Simulation summary

Task: estimate the r²SCAN+rVV10 result for the (105) surface of AgCuHgGeTe4 (I-4).
Answer: surface energy 0.49 J/m2

Q: What does r²SCAN give for the (311) face of zirconium dialuminide (ZrAl2) (Fd-3m, #227)?
A: The work function is 4.06 eV.

Q: What does the study of adsorption in HSE06 (starting from r²SCAN's structures) give for the (010) surface of Mn2Sb3O6Cl (P2/c)?
A: The adsorption energy of CO by HSE06 is 0.00 eV.

Task: estimate the r²SCAN+rVV10 result for MgHgS2 (I-42d, #122).
Answer: density 5.03 g/cm³, energy above competing phases 54 meV/atom and cohesive energy 3.08 eV/atom

Q: What does r²SCAN+rVV10 give for the (11-20) face of CdAlSbS (R3m, #160)?
A: The semilocal electron affinity is 4.46 eV and the semilocal ionisation energy is 5.09 eV.

Task: estimate the r²SCAN+rVV10 result for Ho3CBi (Pm-3m).
Answer: shear modulus 59 GPa and Young's modulus 145 GPa

Q: What does r²SCAN give for ZrVN (P4/nmm)?
A: The volume is 12.8 Å³/atom.

Task: estimate the r²SCAN result for Ni5Si2 (Cccm, #66).
Answer: adsorption energy of H by r2SCAN -0.64 eV, adsorption energy of O by r2SCAN -0.30 eV and adsorption energy of H less that of O by r2SCAN -0.34 eV

Q: What does r²SCAN give for Hf4NbC5 (R-3m, #166)?
A: The net moment is 0.00 μB/atom.

Q: What does r²SCAN give for the (10-10) face of Hf4Al3 (P6/mmm, #191)?
A: The adsorption energy of whole H2 in r2SCAN is -0.56 eV.

Q: What does r²SCAN+rVV10 give for InAl3Sb4 (P-43m)?
A: The bulk modulus is 54 GPa.

Q: What does HSE06 give for Ag3Sn2Ge3P6 (I-43m, #217)?
A: The computed band gap is 0.50 eV.

Task: estimate the r²SCAN result for Zr2CuAl5 (P4/mmm, #123).
Answer: root-mean-square Fermi velocity 7.78 10⁵ m/s, plasma frequency along a 4.83 eV, plasma frequency along b 4.83 eV and plasma frequency along c 5.23 eV

Task: estimate the r²SCAN result for MnPdAs (F-43m, #216).
Answer: bulk modulus 107 GPa

Q: What does r²SCAN+rVV10 give for Bi24NbAs7S48 (P1, #1)?
A: The bulk modulus is 27 GPa.

Q: What does HSE06 give for Zn26BeO27 (F-43m, #216)?
A: The energy of formation is -1.57 eV/atom.

Task: estimate the r²SCAN result for CaCu5-type SrPt5.
Answer: net moment 0.00 μB/atom

Q: What does r²SCAN give for RuNb7Si8O32 (I-42m, #121)?
A: The shear modulus is 89 GPa and the Young's modulus is 235 GPa.

Q: What does the study of adsorption in the RPA (on RPBE's orbitals and structures) give for the (111) face of Li3Pd (Fm-3m, #225)?
A: The energy of H on one atom less that at its best other site, in the RPA is 0.14 eV.

Task: estimate the r²SCAN result for MgRh2Ge (Fm-3m, #225).
Answer: bulk modulus 183 GPa

Q: What does HSE06 give for Cu2CdGeTe4 (Pmn21, #31)?
A: The computed least direct gap is 0.82 eV.

Task: estimate the G0W0 with spin-orbit coupling result for SrAu2SnS4 (I222).
Answer: computed band gap 2.17 eV

Q: What does r²SCAN give for CaYPd6 (P4/mmm, #123)?
A: The net moment is 0.00 μB/atom.

Q: What does r²SCANh give for sulvanite-type copper tantalum selenide (P-43m, #215)?
A: The volume is 22.9 Å³/atom.